First-principles data

cubic diamond (carbon), substitutional Zr dopant, electrically neutral, 1x10^20 defects/cc | r2SCAN + T-matrix and Boltzmann transport (remark: this method missed its lab check) | lattice thermal conductivity at 300 K with a boundary scattering length of 20 nm: 57.9 W/(m K) | lattice thermal conductivity at 300 K with a boundary scattering length of 100 nm: 140 W/(m K) | lattice thermal conductivity at 300 K with a boundary scattering length of 1000 nm: 234 W/(m K)
4H-SiC (P63mc), Ir on Si's site, 4H polytype, hexagonal (h) Si site, charge +1, no free-carrier scattering, 1e20 defects/cm³, averaged over directions | r2SCAN + T-matrix and Boltzmann transport (remark: this method missed its lab check on dopants that give free carriers; the defect's scattering is probably a little low) | κ_L (300 K, defect IFC perturbation only): 312 W/(m K)
wurtzite AlN (P63mc), V on Al's site, charge +2, no free-carrier scattering, averaged over directions | HSE06 (partly with r2SCAN force constants) + T-matrix and Boltzmann transport (remark: the same calculation in r2SCAN missed its lab check on dopants that give free carriers; the defect's scattering is probably a little low) | lattice heat conductivity for 1 × 10¹⁷ defects per cubic centimetre at 300 K: 340 W/(m K) | 300 K lattice thermal conductivity at a defect density of 1E18 cm-3: 337 W/(m K) | κ_lat(300 K) at a defect concentration of 1×10¹⁹ cm⁻³: 315 W/(m K) | lattice contribution to the thermal conductivity at 300 K with 1 × 10²⁰ defects per cm³: 212 W/(m K) | κ_ph (T = 300 K, n_def = 1 × 10²¹ cm⁻³): 86.8 W/(m K)
zinc-blende GeSi (F-43m), V on Ge's site, ordered model, charge -1, 2 unpaired electrons, no free-carrier scattering | r2SCAN + T-matrix and Boltzmann transport (remark: this method missed its lab check on dopants that give free carriers; leaves out scattering by the defect's spin or reorientation; the real, disordered material conducts heat much less well) | lattice heat conductivity for 1 × 10¹⁷ defects per cubic centimetre at 300 K: 127 W/(m K) | 300 K lattice thermal conductivity at a defect density of 1E18 cm-3: 125 W/(m K) | κ_lat(300 K) at a defect concentration of 1×10¹⁹ cm⁻³: 105 W/(m K) | lattice contribution to the thermal conductivity at 300 K with 1 × 10²⁰ defects per cm³: 54.4 W/(m K) | κ_ph (T = 300 K, n_def = 1 × 10²¹ cm⁻³): 19.4 W/(m K)
β-gallium oxide (C2/m), Sb replacing Ga, charge-neutral defects at octahedral gallium sites, mean over crystal directions | HSE06 (partly with r2SCAN force constants) + T-matrix and Boltzmann transport (remark: the same calculation in r2SCAN missed its lab check) | lattice heat conductivity for 1 × 10¹⁷ defects per cubic centimetre at 300 K: 16.2 W/(m K) | 300 K lattice thermal conductivity at a defect density of 1E18 cm-3: 16.2 W/(m K) | κ_lat(300 K) at a defect concentration of 1×10¹⁹ cm⁻³: 15.5 W/(m K) | lattice contribution to the thermal conductivity at 300 K with 1 × 10²⁰ defects per cm³: 12.5 W/(m K) | κ_ph (T = 300 K, n_def = 1 × 10²¹ cm⁻³): 6.83 W/(m K)
gallium antimonide-I, C replacing Ga, q = +1, n_def = 1 × 10²⁰ cm⁻³, no scattering by free carriers | HSE06 (partly with r2SCAN force constants) + T-matrix and Boltzmann transport (remark: the same calculation in r2SCAN missed its lab check on dopants that give free carriers; the defect's scattering is probably a little low) | κ_L (300 K, defect IFC perturbation only): 29.8 W/(m K)
α-Al2O3 (R-3c), Rh on Al's site, neutral, 1e20 defects/cm³, averaged over directions | HSE06 (partly with r2SCAN force constants) + T-matrix and Boltzmann transport (remark: the same calculation in r2SCAN missed its lab check) | lattice thermal conductivity at 300 K with a boundary scattering length of 20 nm: 11.2 W/(m K) | lattice thermal conductivity at 300 K with a boundary scattering length of 100 nm: 17.6 W/(m K) | lattice thermal conductivity at 300 K with a boundary scattering length of 1000 nm: 25.4 W/(m K)
wurtzite beryllium oxide, Si replacing Be, defect charge +2, conc. 1E20 cm-3, w/o free-carrier scattering, directional avg. | HSE06 (partly with r2SCAN force constants) + T-matrix and Boltzmann transport (remark: the same calculation in r2SCAN missed its lab check on dopants that give free carriers; the defect's scattering is probably a little low) | lattice thermal conductivity at 300 K with a boundary scattering length of 20 nm: 44.3 W/(m K) | lattice thermal conductivity at 300 K with a boundary scattering length of 100 nm: 96.0 W/(m K) | lattice thermal conductivity at 300 K with a boundary scattering length of 1000 nm: 158 W/(m K)
rutile tin dioxide, oxygen vacancies, direction-averaged value for charge-neutral defects | HSE06 (partly with r2SCAN force constants) + T-matrix and Boltzmann transport (remark: the same calculation in r2SCAN missed its lab check; a lower structure may have been missed; this charge state may not be the stable one) | lattice heat conductivity for 1 × 10¹⁷ defects per cubic centimetre at 300 K: 47.7 W/(m K) | 300 K lattice thermal conductivity at a defect density of 1E18 cm-3: 47.1 W/(m K) | κ_lat(300 K) at a defect concentration of 1×10¹⁹ cm⁻³: 43.1 W/(m K) | lattice contribution to the thermal conductivity at 300 K with 1 × 10²⁰ defects per cm³: 28.6 W/(m K) | κ_ph (T = 300 K, n_def = 1 × 10²¹ cm⁻³): 11.4 W/(m K)
germanium-I, substitutional Bi dopant, charge state +1, free-carrier scattering neglected | HSE06 (partly with r2SCAN force constants) + T-matrix and Boltzmann transport (remark: the same calculation in r2SCAN missed its lab check on dopants that give free carriers) | lattice heat conductivity for 1 × 10¹⁷ defects per cubic centimetre at 300 K: 66.4 W/(m K) | 300 K lattice thermal conductivity at a defect density of 1E18 cm-3: 65.2 W/(m K) | κ_lat(300 K) at a defect concentration of 1×10¹⁹ cm⁻³: 58.6 W/(m K) | lattice contribution to the thermal conductivity at 300 K with 1 × 10²⁰ defects per cm³: 39.5 W/(m K) | κ_ph (T = 300 K, n_def = 1 × 10²¹ cm⁻³): 16.3 W/(m K)
rutile germanium dioxide (P4₂/mnm), Sb replacing Ge, direction-averaged, defect charge +1, carrier-phonon scattering not included | r2SCAN + T-matrix and Boltzmann transport (remark: this method missed its lab check on dopants that give free carriers; the defect's scattering is probably a little low) | lattice heat conductivity for 1 × 10¹⁷ defects per cubic centimetre at 300 K: 53.5 W/(m K) | 300 K lattice thermal conductivity at a defect density of 1E18 cm-3: 53.5 W/(m K) | κ_lat(300 K) at a defect concentration of 1×10¹⁹ cm⁻³: 52.9 W/(m K) | lattice contribution to the thermal conductivity at 300 K with 1 × 10²⁰ defects per cm³: 48.5 W/(m K) | κ_ph (T = 300 K, n_def = 1 × 10²¹ cm⁻³): 32.4 W/(m K)
diamond cubic silicon, substitutional Sb dopant, q = +1, n_def = 1 × 10²⁰ cm⁻³, no scattering by free carriers | PBEsol (partly with r2SCAN force constants) + T-matrix and Boltzmann transport (remark: the same calculation in r2SCAN missed its lab check on dopants that give free carriers) | lattice thermal conductivity at 300 K with a boundary scattering length of 20 nm: 12.1 W/(m K) | lattice thermal conductivity at 300 K with a boundary scattering length of 100 nm: 22.7 W/(m K) | lattice thermal conductivity at 300 K with a boundary scattering length of 1000 nm: 34.5 W/(m K)
cubic gallium phosphide, Y replacing Ga, charge-neutral | r2SCAN + T-matrix and Boltzmann transport (remark: this method missed its lab check) | lattice heat conductivity for 1 × 10¹⁷ defects per cubic centimetre at 300 K: 102 W/(m K) | 300 K lattice thermal conductivity at a defect density of 1E18 cm-3: 89.9 W/(m K) | κ_lat(300 K) at a defect concentration of 1×10¹⁹ cm⁻³: 62.5 W/(m K) | lattice contribution to the thermal conductivity at 300 K with 1 × 10²⁰ defects per cm³: 33.3 W/(m K) | κ_ph (T = 300 K, n_def = 1 × 10²¹ cm⁻³): 14.3 W/(m K)
bixbyite indium oxide, Fe in an interstitial position, q = +3, 2S = 5, no scattering by free electrons or holes | r2SCAN + T-matrix and Boltzmann transport (remark: this method missed its lab check on dopants that give free carriers; the defect's scattering is probably a little low; leaves out scattering by the defect's spin or reorientation) | lattice heat conductivity for 1 × 10¹⁷ defects per cubic centimetre at 300 K: 13.4 W/(m K) | 300 K lattice thermal conductivity at a defect density of 1E18 cm-3: 13.1 W/(m K) | κ_lat(300 K) at a defect concentration of 1×10¹⁹ cm⁻³: 11.3 W/(m K) | lattice contribution to the thermal conductivity at 300 K with 1 × 10²⁰ defects per cm³: 6.67 W/(m K)
c-boron arsenide, Ta in an interstitial position, q = +1, n_def = 1 × 10²⁰ cm⁻³, no scattering by free carriers | PBEsol (partly with r2SCAN force constants) + T-matrix and Boltzmann transport (remark: the same calculation in r2SCAN missed its lab check on dopants that give free carriers; from a small supercell, whose images affect the defect strongly) | lattice thermal conductivity κ_L at 300 K with the defect modeled as a massless force-constant perturbation: 81.9 W/(m K)
zinc-blende indium phosphide (F4̄3m), F replacing P, charge state 0, optimized geometry with off-center F, similar to an interstitial-vacancy complex | PBEsol (partly with r2SCAN force constants) + T-matrix and Boltzmann transport (remark: the same calculation in r2SCAN missed its lab check; rough, as an atom is too loosely held to be harmonic) | lattice heat conductivity for 1 × 10¹⁷ defects per cubic centimetre at 300 K: 50.3 W/(m K) | 300 K lattice thermal conductivity at a defect density of 1E18 cm-3: 44.9 W/(m K) | κ_lat(300 K) at a defect concentration of 1×10¹⁹ cm⁻³: 28.7 W/(m K) | lattice contribution to the thermal conductivity at 300 K with 1 × 10²⁰ defects per cm³: 12.4 W/(m K)
rock-salt magnesium oxide, Nb replacing Mg, charge state 0, 3 unpaired spins | r2SCAN + T-matrix and Boltzmann transport (remark: this method missed its lab check; leaves out scattering by the defect's spin or reorientation) | lattice heat conductivity for 1 × 10¹⁷ defects per cubic centimetre at 300 K: 53.7 W/(m K) | 300 K lattice thermal conductivity at a defect density of 1E18 cm-3: 53.5 W/(m K) | κ_lat(300 K) at a defect concentration of 1×10¹⁹ cm⁻³: 51.2 W/(m K) | lattice contribution to the thermal conductivity at 300 K with 1 × 10²⁰ defects per cm³: 39.9 W/(m K) | κ_ph (T = 300 K, n_def = 1 × 10²¹ cm⁻³): 19.4 W/(m K)
boron nitride (F4̄3m), Ti replacing B, q = +1, n_def = 1 × 10²⁰ cm⁻³, no scattering by free carriers | r2SCAN + T-matrix and Boltzmann transport (remark: this method missed its lab check on dopants that give free carriers; the defect's scattering is probably a little low) | lattice thermal conductivity at 300 K with a boundary scattering length of 20 nm: 54.9 W/(m K) | lattice thermal conductivity at 300 K with a boundary scattering length of 100 nm: 127 W/(m K) | lattice thermal conductivity at 300 K with a boundary scattering length of 1000 nm: 209 W/(m K)
indium gallium zinc oxide (R3m), Pt replacing In, ordered structure, charge state +1, phonon-carrier scattering neglected, directionally averaged | HSE06 (partly with r2SCAN force constants) + T-matrix and Boltzmann transport (remark: the same calculation in r2SCAN missed its lab check on dopants that give free carriers; the defect's scattering is probably a little low; the real, disordered material conducts heat much less well) | lattice heat conductivity for 1 × 10¹⁷ defects per cubic centimetre at 300 K: 25.4 W/(m K) | 300 K lattice thermal conductivity at a defect density of 1E18 cm-3: 25.4 W/(m K) | κ_lat(300 K) at a defect concentration of 1×10¹⁹ cm⁻³: 25.1 W/(m K) | lattice contribution to the thermal conductivity at 300 K with 1 × 10²⁰ defects per cm³: 23.1 W/(m K) | κ_ph (T = 300 K, n_def = 1 × 10²¹ cm⁻³): 15.7 W/(m K)